Calculated properties

bare Mo(110) versus amorphous Si3N4 with 4.3 NH2 and 4.3 NH per nm², initial uptake of bis(tert-butylimido)bis(dimethylamido)molybdenum after the inhibitor acetic acid (100 Pa; a full layer wherever it stays), precursor at 10 Pa | transition-state theory on rev-vdW-DF2//r2SCAN+rVV10 (no better than guessing on published processes) (remark: this method missed its lab check on sticking probabilities; first steps on ideal surfaces, not a film's selectivity; one patch of a glass that a learned potential made; the slab has a lower form; this approach missed its lab check on selectivity; uptake on Si3N4 is rough) | lg of the substrate-to-substrate uptake rate ratio, Mo(110) divided by Si3N4, T = 150 °C: 7.3